Computed values

rutile SnO2 (P42/mnm), Ga_Sn, charge 0, spin 1/2, about C2v symmetry, nucleus: Sn with 6 O at 2.02 to 2.19 Å, 2.19 Å from the atom with the most spin, mean of 2 alike / DD-PBE0 on HSE06 geometries (remark: the isotropic part lacks core polarization) / isotropic ¹¹⁹Sn hyperfine coupling constant A_iso: 120 MHz / anisotropic ¹¹⁹Sn hyperfine coupling constant b (A∥ = a + 2b): 6.29 MHz